* aqueous equilibrium [WO4]²⁻ + H3PO4 + H2O ⇌ [WO2(HPO4)(OH)2(H2O)]²⁻, ligand, in any protonation state: phosphate: PBE0-D3(BJ)/SMD//B3LYP-D4 with 12 explicit outer waters (remark: not checked against measurements, and ωB97M-V/SMD's mean absolute error on binding constants is 1.8 log units) common logarithm of the reaction equilibrium constant at 25 °C 1.6
* the aqueous equilibrium [SiF3(OH)3]²⁻ + HF ⇌ [SiF4(OH)2]²⁻ + H2O: DLPNO-CCSD(T)/CBS//B3LYP-D4 plus ωB97M-V/SMD solvation with no outer waters (remark: not checked against measurements, and ωB97M-V/SMD's mean absolute error on binding constants is 8.1 log units) common logarithm of the reaction equilibrium constant at 25 °C 12.1
* proton-assisted ligand exchange of aqueous [ZrCl2(OH)2(H2O)2] with Cl⁻ ([ZrCl2(OH)2(H2O)2] + Cl⁻ + H⁺ ⇌ [ZrCl3(OH)(H2O)2] + H2O): r2SCAN-D4/SMD//B3LYP-D4 with 12 explicit outer waters (remark: not checked against measurements, and ωB97M-V/SMD's mean absolute error on binding constants is 1.8 log units) common logarithm of the reaction equilibrium constant at 25 °C -1.5
* [SiO2F(OH)]²⁻(aq) + HF(aq) ⇌ [SiO2F2]²⁻(aq) + H2O: r2SCAN-D4/SMD//B3LYP-D4 with 12 explicit outer waters (remark: not checked against measurements, and ωB97M-V/SMD's mean absolute error on binding constants is 1.8 log units) common logarithm of the reaction equilibrium constant at 25 °C 4.3
* the aqueous equilibrium [NbO(OH)3(H2O)2] + NH3 ⇌ [NbO(NH3)(OH)3(H2O)] + H2O: PBE0-D3(BJ)/SMD//B3LYP-D4 with 12 explicit outer waters (remark: not checked against measurements, and ωB97M-V/SMD's mean absolute error on binding constants is 1.8 log units) common logarithm of the reaction equilibrium constant at 25 °C 3.2
* complexation of aqueous [Si(OH)4] by H4SiO4 to form [Si(H3SiO4)(OH)3] with loss of H2O, ligand, in any protonation state: silicate: r2SCAN-D4/SMD//B3LYP-D4 with no outer waters (remark: not checked against measurements, and ωB97M-V/SMD's mean absolute error on binding constants is 8.1 log units) common logarithm of the reaction equilibrium constant at 25 °C 0.5
* the aqueous equilibrium [WO2(O2)(OH)]⁻ + H2O2 ⇌ [WO(O2)2(OH)(H2O)]⁻, ligand, in any protonation state: peroxide: DLPNO-CCSD(T)/CBS//B3LYP-D4 plus ωB97M-V/SMD solvation with no outer waters (remark: not checked against measurements, and ωB97M-V/SMD's mean absolute error on binding constants is 8.1 log units) common logarithm of the reaction equilibrium constant at 25 °C 5.2
* the aqueous equilibrium [Ti(OH)4(H2O)2] + C5H8O2 ⇌ [Ti(C5H7O2)(OH)3(H2O)] + 2 H2O, ligand, in any protonation state: acetylacetonate: ωB97M-V/SMD//B3LYP-D4 with 12 explicit outer waters (remark: not checked against measurements, and ωB97M-V/SMD's mean absolute error on binding constants is 1.8 log units) common logarithm of the reaction equilibrium constant at 25 °C 7.8, standard Gibbs free energy change for the reaction at 25 °C -44.7 kJ/mol